Calculated properties

[r2SCAN] Mo (Im-3m, no. 229), palladium on a molybdenum site at a coherent twin boundary (CTB) on (112): net atomic charge of Pd from Bader analysis, site nearest the fault plane = -0.88 e, shortest interatomic distance from Pd at the site adjacent to the fault plane (closest site) = 2.76 Å, palladium Bader net charge away from the fault (bulk-like site) = -0.87 e, d_NN(Pd) far from the fault = 2.778 Å, defect relaxation volume away from the fault, in the bulk-like region = -0.5 Å^3
[r2SCAN] Al3Sc (Pm-3m), Pd migration by the vacancy mechanism, on Al's site, paired with a vacancy of Al: Bader charge on Pd at the saddle point = -2.39 e, magnetic moment of Pd at the transition state = 0.0 μB, relaxation volume ΔV_rel at the transition state = 3.5 Å^3, minimum Pd-Al distance at the transition state = 2.40 Å, minimum Pd-Sc distance at the transition state = 3.01 Å